| formula | symmetry | method | result |
|---|---|---|---|
| CaAgGa | Pnma | r2SCAN | Ca 3d partial density of states at the Fermi level per eV per Ca atom 0.37; Ag 4d partial density of states at the Fermi level per eV per Ag atom 0.059; Ga 4s partial density of states at the Fermi level per eV per Ga atom 0.038; Ga 4p partial density of states at the Fermi level per eV per Ga atom 0.72 |
| Ta3In | P4/mmm | r2SCAN | Ta 5d partial density of states at the Fermi level per eV per Ta atom 0.55; In 5s partial density of states at the Fermi level per eV per In atom 0.015; In 5p partial density of states at the Fermi level per eV per In atom 0.13 |
| ZrFe4Sn | F-43m | r2SCAN | Zr 4d partial density of states at the Fermi level per eV per Zr atom 0.87; Fe 3d partial density of states at the Fermi level per eV per Fe atom 0.90; Sn 5s partial density of states at the Fermi level per eV per Sn atom 0.048; Sn 5p partial density of states at the Fermi level per eV per Sn atom 0.53 |
| Y3Au2Zn2Si4 | Immm | r2SCAN | Y 4d partial density of states at the Fermi level per eV per Y atom 0.65; Au 5d partial density of states at the Fermi level per eV per Au atom 0.10; Zn 3d partial density of states at the Fermi level per eV per Zn atom 0.016; Si 3p partial density of states at the Fermi level per eV per Si atom 0.19 |
| HfCu3Zn | P2_1/m | r2SCAN | Hf 5d partial density of states at the Fermi level per eV per Hf atom 1.04; Cu 3d partial density of states at the Fermi level per eV per Cu atom 0.10; Zn 3d partial density of states at the Fermi level per eV per Zn atom 0.008 |
| Th4P3S | R-3m | r2SCAN | Th 6d partial density of states at the Fermi level per eV per Th atom 0.65; Th 5f partial density of states at the Fermi level per eV per Th atom 0.41; P 3p partial density of states at the Fermi level per eV per P atom 0.086; S 3p partial density of states at the Fermi level per eV per S atom 0.063 |
| Y2AsO | R-3m | r2SCAN | Y 4d partial density of states at the Fermi level per eV per Y atom 0.57; As 4s partial density of states at the Fermi level per eV per As atom 0.004; As 4p partial density of states at the Fermi level per eV per As atom 0.097; O 2p partial density of states at the Fermi level per eV per O atom 0.082 |
| Hf2Co3Pt3 | Pmmm | r2SCAN | Hf 5d partial density of states at the Fermi level per eV per Hf atom 0.11; Co 3d partial density of states at the Fermi level per eV per Co atom 0.53; Pt 5d partial density of states at the Fermi level per eV per Pt atom 0.078 |
| LaYSc | P4/nmm | r2SCAN | La 5d partial density of states at the Fermi level per eV per La atom 0.97; La 4f partial density of states at the Fermi level per eV per La atom 0.10; Y 4d partial density of states at the Fermi level per eV per Y atom 1.06; Sc 3d partial density of states at the Fermi level per eV per Sc atom 1.35 |
| NbCoB | P21/m | r2SCAN | Nb 4d partial density of states at the Fermi level per eV per Nb atom 0.37; Co 3d partial density of states at the Fermi level per eV per Co atom 0.68; B 2p partial density of states at the Fermi level per eV per B atom 0.14 |
| Y2Sc2Rh | C2/c | r2SCAN | Y 4d partial density of states at the Fermi level per eV per Y atom 1.09; Sc 3d partial density of states at the Fermi level per eV per Sc atom 0.84; Rh 4d partial density of states at the Fermi level per eV per Rh atom 0.18 |
| Ca2TiIr4Si3 | P-4m2 | r2SCAN | Ca 3d partial density of states at the Fermi level per eV per Ca atom 0.31; Ti 3d partial density of states at the Fermi level per eV per Ti atom 0.84; Ir 5d partial density of states at the Fermi level per eV per Ir atom 0.28; Si 3p partial density of states at the Fermi level per eV per Si atom 0.28 |
| SrCa2PdPt8 | R-3m | r2SCAN | Sr 4d partial density of states at the Fermi level per eV per Sr atom 0.17; Ca 3d partial density of states at the Fermi level per eV per Ca atom 0.093; Pd 4d partial density of states at the Fermi level per eV per Pd atom 0.40; Pt 5d partial density of states at the Fermi level per eV per Pt atom 0.66 |
| NdRh4B4 | P4_2/nmc | r2SCAN | Nd 5d partial density of states at the Fermi level per eV per Nd atom 0.57; Rh 4d partial density of states at the Fermi level per eV per Rh atom 0.61; B 2p partial density of states at the Fermi level per eV per B atom 0.31 |
| TaNiTe2 | Pmna | r2SCAN+rVV10 | Ni 3d partial density of states at the Fermi level per eV per Ni atom 0.36; Ta 5d partial density of states at the Fermi level per eV per Ta atom 0.85; Te 5s partial density of states at the Fermi level per eV per Te atom 0.008; Te 5p partial density of states at the Fermi level per eV per Te atom 0.18 |
| ScIrGe | P-62m | r2SCAN | Sc 3d partial density of states at the Fermi level per eV per Sc atom 0.33; Ir 5d partial density of states at the Fermi level per eV per Ir atom 0.29; Ge 4s partial density of states at the Fermi level per eV per Ge atom 0.011; Ge 4p partial density of states at the Fermi level per eV per Ge atom 0.16 |